Calculated properties

Task: estimate the PET-OMat-S (machine-learned potential) result for MgCo6Si5Ge (P-6m2, No. 187).
Answer: bulk modulus B 177 GPa

Q: What does PET-MAD-S 1.6 (machine-learned potential) give for HgZn3Te2Se2 (Cm, No. 8)?
A: The bulk modulus B is 49 GPa.

Q: What does MACE-MPA-0 (machine-learned potential) give for Ba3B6SnGeO16 (P1, No. 1)?
A: The bulk modulus B is 66 GPa.

Task: estimate the DFT (PBEsol) result for GeSi3 (P3m1, No. 156).
Answer: bulk modulus B 88 GPa

Q: What does rev-vdW-DF2 give for NbWS2Te2 (P-6m2)?
A: The bulk modulus B is 41 GPa.

Task: estimate the MACE-MPA-0 (machine-learned potential) result for Cs2Pd2PtSe4 (Fmmm, No. 69).
Answer: bulk modulus B 19 GPa

Q: What does DFT-LDA give for Mn3ZnS4 (Pm-3m, No. 221)?
A: The bulk modulus B is 94 GPa.

Task: estimate the PET-OMat-S (machine-learned potential) result for Sr2PdPt3 (R-3m, No. 166).
Answer: bulk modulus B 104 GPa

Q: What does SevenNet-0 (machine-learned potential) give for Li2CuAgGa4S8 (Amm2, No. 38)?
A: The bulk modulus B is 51 GPa.

Task: estimate the PBE+D3(BJ) result for MgCdCl4 (C2/m, No. 12).
Answer: bulk modulus B 23 GPa

Q: What does DFT-LDA give for B2AsN (P-4m2)?
A: The bulk modulus B is 214 GPa.

Q: What does DFT (PBE) give for Ba4ZrSnHf2O12 (I4/mmm, No. 139)?
A: The bulk modulus B is 151 GPa.

Q: What does r2SCAN meta-GGA give for Ga2PSb (Pmc21, No. 26)?
A: The bulk modulus B is 67 GPa.

Q: What does DFT (PBE) give for half-Heusler YNiSb?
A: The bulk modulus B is 91 GPa.

Task: estimate the GFN1-xTB (tight binding) result for Si3Ge5 (P-43m, No. 215).
Answer: bulk modulus B 74 GPa

Task: estimate the DFT (PBEsol) result for L10 FeNi (P4/mmm, No. 123).
Answer: bulk modulus B 208 GPa

Task: estimate the DFT (PBEsol) result for MgGeO3 (C2/m, No. 12).
Answer: bulk modulus B 128 GPa
Experimentally, MgGeO3 (ilmenite, R-3) has a bulk modulus of 195 GPa (powder, isothermal, diamond anvil cell XRD).

Q: What does PET-MAD-S 1.6 (machine-learned potential) give for Ta3ZrNb2Sn2 (Pmm2, No. 25)?
A: The bulk modulus B is 139 GPa.

Task: estimate the DFT (PBE) result for AlInGa4As6 (C222, No. 21).
Answer: bulk modulus B 60 GPa

Task: estimate the EAM (force field) result for Fe2Pt8CoNi5 (I-42m, No. 121).
Answer: bulk modulus B 209 GPa

Task: estimate the SevenNet-l3i5 (machine-learned potential) result for NaCoOTe (R3m, No. 160).
Answer: bulk modulus B 52 GPa

Q: What does PET-OMat-S+D3(BJ) (machine-learned potential) give for Ga4Al3InN8 (R-3m, No. 166)?
A: The bulk modulus B is 223 GPa.

Q: What does MACE-MPA-0 (machine-learned potential) give for zircon ThGeO4?
A: The bulk modulus B is 149 GPa.
Experiment gives it a bulk modulus of 186 GPa (zircon).

Q: What does PET-MAD-S 1.6+D3(BJ) (machine-learned potential) give for BaSrCa4F12 (C2/m, No. 12)?
A: The bulk modulus B is 80 GPa.

Task: estimate the DFT (PBE) result for BeAl2Ni3 (P-3m1, No. 164).
Answer: bulk modulus B 163 GPa

Q: What does PET-OMAD-S (machine-learned potential) give for In8As3PSb4 (P3m1, No. 156)?
A: The bulk modulus B is 46 GPa.

Q: What does MACE-MPA-0 (machine-learned potential) give for Mg2SnSiN4 (Pc)?
A: The bulk modulus B is 135 GPa.

Task: estimate the rev-vdW-DF2 result for MoSeTe (P-6m2, No. 187).
Answer: bulk modulus B 45 GPa

Task: estimate the PET-OMAD-S+D3(BJ) (machine-learned potential) result for Sn2S3Se (R-3m, No. 166).
Answer: bulk modulus B 45 GPa

Task: estimate the MACE-MPA-0+D3(BJ) (machine-learned potential) result for AlIn5WO12 (P1, No. 1).
Answer: bulk modulus B 165 GPa

Task: estimate the PET-OMat-S (machine-learned potential) result for IrPd2Ni3Si3 (Amm2, No. 38).
Answer: bulk modulus B 195 GPa

Task: estimate the PET-MAD-S 1.6 (machine-learned potential) result for In2GaB3N3P3 (P31m, No. 157).
Answer: bulk modulus B 145 GPa